DFT results

With detailed balance with unit sticking on rev-vdW-DF2, we obtain for Al(CH3CH(CH2)CH3)2(dmap) adsorbed on Al/Cu-terminated η2-CuAl(001) (axes b < c < a) (dmap: 1-dimethylamino-2-propoxide) (remark: this method missed its lab check on binding energies) a log10 of the desorption rate constant in s⁻¹ (200 °C) of -4.1, a log10 of the desorption rate constant in s⁻¹ (300 °C) of 0.0 and a log10 of the desorption rate constant in s⁻¹ (400 °C) of 2.9. With HSE06-D3(BJ)//r²SCAN+rVV10, we obtain for the reaction O-H* + Ge(NMe2)4 → O-Ge(NMe2)3* + HNMe2 (first ligand exchange) on hydroxylated α-phase Al2O3(0001) at 15.3 bridging OH per nm² (1.37 nm² surface cell) a calculated gap of the thin slab with its surface states (before the step) of 5.60 eV, a highest occupied level of the slab (before the step, relative to vacuum) of -6.36 eV, a lowest unoccupied level of the slab (before the step, relative to vacuum) of -0.76 eV, a calculated gap of the thin slab with its surface states (after the step, with any gaseous product gone) of 4.54 eV, a highest occupied level of the slab (after the step, with any gaseous product gone, relative to vacuum) of -5.29 eV and a lowest unoccupied level of the slab (after the step, with any gaseous product gone, relative to vacuum) of -0.75 eV. With DFT (r2SCAN), we obtain for C diffusion along the fcc-Cu (001) Σ5 twist grain boundary (remark: this method missed its lab check) an energy of the substitutional C above the most stable state of C there of 0.82 eV and an energy of the interstitial C above the most stable state of C there of 0.00 eV. With ωB97M-V/SMD//B3LYP-D4, we obtain for the second intermediate of the Si(NH2)3–NH2 cluster (modelling silicon nitride) during hydrolytic cleavage of its Si–N bond in water (6 further explicit waters, in pure water, associative path; at this point: adduct) a Si-N Wiberg bond order (bond to the leaving group) of 0.38, an intrinsic atomic orbital charge on the central Si of 1.72 e, an intrinsic atomic orbital charge on the leaving N of -0.78 e and a Si-O Wiberg bond order (new bond) of 0.59. With DFT (r2SCAN), we obtain for a Zn atom (bonded to 5 O; 2.49 Å from the defect) at interstitial H (charge +1; as a hydroxyl; nearest metals Zn at 2.4 Å, Zn at 2.5 Å, Zn at 2.5 Å, In at 2.6 Å and In at 2.7 Å) in amorphous 5:1:3 indium-gallium-zinc oxide (remark: not checked against measurements; a learned potential made the glass; the structure isn't a minimum in HSE06; includes a lasting rearrangement of the glass; without the cell's charged background, about 0.2 eV higher per unit of positive charge; with the core hole its sign may differ) an initial-state Zn 1s binding-energy shift (relative to its element's mean in the defect-free film) of 0.12 eV and an initial-state Zn 1s binding-energy shift (relative to the same atom without the defect) of 0.14 eV. Calculations on a single Bi atom adsorbed on clean AlN(10-10) with r²SCAN+rVV10 (remark: this method missed its lab check on barriers; assumes that the spin changes freely along the path) yield a hopping diffusion barrier in the easiest direction of 0.564 eV and a hopping diffusion barrier in the second easiest direction of 1.300 eV. With LAK on r²SCAN geometries, we obtain for an O atom (neighbours Zn at 1.90 Å (which has 4 O), Zn at 1.92 Å (3 O), In at 2.22 Å (5 O), Zn at 2.27 Å (5 O); 3.02 Å from the defect) at interstitial H (charge -1; as H on metal; nearest metals Zn at 1.6 Å, Zn at 1.6 Å, In at 2.9 Å, In at 2.9 Å and In at 3.2 Å) in amorphous ternary oxide containing indium and zinc in a mole ratio of 1 to 1 (remark: such values missed their lab check; a learned potential made the glass; usually not the lowest form at this charge; includes a lasting rearrangement of the glass) a quadrupole coupling C_Q of ¹⁷O of 2.17 MHz and a field-gradient asymmetry η of 0.63. Calculations on an N atom (in C4H10N; bonded to 2 C, and to Si of the surface) of reacted SiH2(NEt2)2 (split into C4H12NSi (on Si) and C4H10N (on Si)) on clean Si(100)-p(2×2) surface with asymmetric dimers (at a coverage of 0.42/nm²) with r²SCAN ΔSCF on r²SCAN+rVV10 geometries (remark: not checked against measurements; other products may be lower) yield a core-level N 1s binding-energy shift (relative to N bonded to 2 C and Si in gaseous SiH2(NEt2)2) of -0.68 eV, an initial-state part of the N 1s shift (relative to N bonded to 2 C and Si in gaseous SiH2(NEt2)2) of 1.21 eV and a final-state (screening) part of the N 1s shift (relative to N bonded to 2 C and Si in gaseous SiH2(NEt2)2) of -1.89 eV. Calculations on an ordered monolayer of the phosphonic acid C18H39O3P (R-PO(OH)2 → RPO3H* + ½ H2, R = octadecyl) on clean Ru(0001) single-crystal surface (molecular coverage 3.17 nm⁻², 1 per periodic cell) with optB88-vdW on rev-vdW-DF2 geometries (remark: not checked against measurements) yield a reaction energy per molecule (from the uncoated surface and the gas, negative if favourable) of -4.06 eV. Calculations on wurtzite Al0.86Sc0.14N(0001) sandwiched between short-circuited Mo-terminated MoN(0001) electrodes (8-cation-plane alloy film, zigzag-chain minority-cation order, NiAs-type MoN strained to match, abrupt contacts, single-domain state) with TASK on r²SCAN+rVV10 geometries (remark: not checked against measurements) yield an out-of-plane electric field in the film (negative if it opposes the polarization) of 3.6 MV/cm. Calculations on the reaction CH3C(C)O* → CH3CO* + C* on Pt(111) with optB88-vdW//rev-vdW-DF2 (remark: not checked against measurements) yield a reaction energy (each species adsorbed separately) of 0.07 eV. Calculations on an O atom (neighbours Ga at 1.86 Å (which has 4 O), Ga at 1.93 Å (5 O), In at 2.24 Å (6 O); 2.55 Å from the defect) at interstitial H (charge -1; as H on metal; nearest metals Ga at 1.7 Å, Zn at 1.7 Å, Ga at 2.5 Å, In at 3.5 Å and In at 3.6 Å) in amorphous 2:3:1 indium-gallium-zinc oxide with r²SCAN ΔSCF (remark: not checked against measurements; a learned potential made the glass; usually not the lowest form at this charge; includes a lasting rearrangement of the glass; without the cell's charged background, about 0.2 eV higher per unit of positive charge) yield a core-level O 1s binding-energy shift (relative to its element's mean in the defect-free film) of -0.24 eV.